DFT results

Formula; Symmetry; Case; Theory; Remark; Result; experimental value
K2PtF6; P-3m1; -; GW (G₀W₀@PBE); -; calculated bandgap 6.5 eV; -
cubic InN; F-43m; -; GFN1-xTB (tight binding); -; "Hill shear modulus 30.83 GPa; polycrystalline Young's modulus (Hill) 81.65 GPa; elastic modulus C11 110.4 GPa; elastic modulus C12 60.94 GPa; elastic modulus C44 35.71 GPa; VRH Poisson's ratio 0.324"; -
L12 PdNi3; -; -; MACE-MPA-0 (machine-learned potential); -; lowest ω_opt(Γ) (< 0 if imaginary) 149.7 cm-1; -
Bi8Se3Te; P3m1; -; PBE+D3(BJ); -; mean density of states in a window of roughly ±0.4 eV centred on EF 0.475 states/eV per atom; -
hexagonal HCdOBr; P6_3mc; at the lattice parameters of HCdOCl; DFT-PBE; -; "lowest ω_opt(Γ) (< 0 if imaginary) 29.46 cm-1; ⟨ε∞⟩ 4.184; n∞ (orientational average) 2.046"; -
PbSc2Te4; -; freestanding sheet; HSEsol; -; IP 5.7 eV; -
rhombohedral ordered HgS0.8Se0.2; R3m; -; MACE-MPA-0 (machine-learned potential); without LO-TO splitting; highest Γ-point phonon frequency 257 cm-1; -
tetragonal AlNbO4; P-4m2; -; DFT-PBE; without LO-TO splitting; highest Γ-point phonon frequency 709 cm-1; -
beta-Y2Si2O7; C2/m; +1.5% biaxial strain in the (100) plane, other dimensions held; HSE06@PBE; -; calculated bandgap 6.6 eV; -
orthorhombic ordered Ge0.5Si0.5O2; Cmmm; -; DFT-PBE; -; "lowest ω_opt(Γ) (< 0 if imaginary) 184.8 cm-1; ⟨ε∞⟩ 3.941; n∞ (orientational average) 1.985"; -
orthorhombic HfSi3CGe3; Pmm2; -; DFT-PBEsol; -; E_form 0.1 eV atom⁻¹; -
2H-AlP; -; -; GW (G₀W₀@PBE); -; calculated smallest valence-to-conduction band gap at the same k-point 3.310 eV; AlP (phase not stated): smallest direct gap 3.62 eV (77 K)